Simulation summary

crystal	space group	theory	remark	theoretical least direct gap [eV]	theoretical band gap with spin-orbit coupling [eV]
CsNdSe2	R-3m, no. 166	HSE	4f levels left out	3.15	2.41